Simulation summary

Crystal & Symmetry & Case & Method & Remark & Result \\
\hline
the aqueous cleavage of the Sc-O bond of Sc(OH)2(H2O)-OSc(OH)2(H2O) (a cluster model of Sc2O3) by HF with H3O⁺ & - & 3 further explicit waters, etchant at 1 mol/L, its parts already together, a path on which the metal first binds the new group & r²SCAN-D4/SMD//B3LYP-D4 & this method missed its lab check; the change with temperature is unreliable; the metal has fewer neighbors than in many solids, so may react far more easily than its film; the metal may hold too few waters; ωB97M-V's barriers on metals are below measured ones; forms with a further bridge, which can be much lower, were left out & log10 of the per-bond transition state theory rate in s⁻¹ at 80 °C with 1 M preformed etchant complex 6.0 \\
(101)-oriented α-cristobalite SiO$_2$ with surface concentrations of 2.4 × 10¹⁴ OSi(CH3)3/cm² and 2.4 × 10¹⁴ OH/cm² & - & Hf atom (in a molecule with no bond to the surface; bonded to 4 N) of intact adsorbed Hf(NEtMe)4, surface coverage 0.61 nm⁻² & r²SCAN+rVV10 & one of several forms of this termination & shortest Hf-N bond distance 2.03 Å; max. Hf-N bond distance 2.06 Å; vertical position with respect to the top non-H surface atom prior to adsorption 2.3 Å \\
Dy2O3 & Ia-3 & interstitial Co & HSE06 & a lower state may be missing; less sure for a partly filled d or f shell; the host's gap may be too narrow; this method missed its lab check & (3+/2+) defect level above the top of the valence band 0.55 eV; (3+/2+) defect level below the bottom of the conduction band 4.91 eV; (2+/+) defect level above the top of the valence band 2.67 eV; (2+/+) defect level below the bottom of the conduction band 2.79 eV; (+/-) defect level above the top of the valence band 5.05 eV; (+/-) defect level below the bottom of the conduction band 0.41 eV \\
the reaction CH3OH* → CH3O* + H* on Ru(0001) precovered with 1.9 chd per nm² & - & 1.59 nm² cell, chd: 1,3-cyclohexadiene & harmonic transition-state theory on r²SCAN+rVV10//rev-vdW-DF2 & the same calculation in rev-vdW-DF2 missed its lab check on clean surfaces' barriers; any barrier to entering the layer is left out & log10(reaction probability per collision from the gas) at 300 °C, site blocking by the layer ignored -1.2 \\
InGaZnO$_4$ & P2/m, No. 10 & defect pair of antisite Zn on the Ga sublattice and a Li substitutional on Zn, Ga and Zn ordered in rows, charge +1, spin 3/2, about C1 symmetry, nucleus: Zn with 5 O at 1.94 to 2.20 Å, part of the defect, 5.18 Å from the atom with the most spin & DD-PBE0 on HSE06 geometries & the isotropic part lacks core polarization & ⁶⁷Zn isotropic hyperfine interaction A$_{iso}$ -8.59 MHz; ⁶⁷Zn dipolar hyperfine coupling T (A∥ = a$_{iso}$ + 2T) 0.25 MHz \\
amorphous In-Ga-O with In:Ga = 3:1 & - & O atom (bonded to 3 In and 1 Ga; 2.90 Å from the defect) (the higher in coupling of 2 such) at an O vacancy (charge 0; the missing O was bonded to 3 In and 1 Ga; nearest metals Ga at 1.6 Å, In at 2.0 Å, In at 2.3 Å, In at 2.7 Å and Ga at 3.4 Å) & HSE06 on r²SCAN geometries & such values missed their lab check; a learned potential made the glass; it may ionize in a larger cell & C_Q (e²qQ/h) of ¹⁷O 2.06 MHz \\
Ta$_5$N$_6$ & P6$_3$/mcm, No. 193 & Ti substitutional on Ta, energetically preferred site among the inequivalent ones & r2SCAN & - & net Bader charge of titanium 1.92 e; local magnetic moment on Ti 0 μB; trace of the relaxation volume tensor -2.1 Å^3; minimum Ti-N distance 2.11 Å \\
ordered Hf$_{0.5}$Zr$_{0.5}$O$_2$ & Pc, No. 7 & F substitutional on O, on the O sublattice with 1 Hf and 2 Zr neighbours, average bond length 2.11 Å, total magnetization 1 μB for q = 0 and 0 μB for q = -1 & HSE06 & a lower electronic state was found; the host also self-traps holes; such energies were too low in their lab check & vertical emission energy for radiative capture of a hole by the defect in charge state -1 4.04 eV \\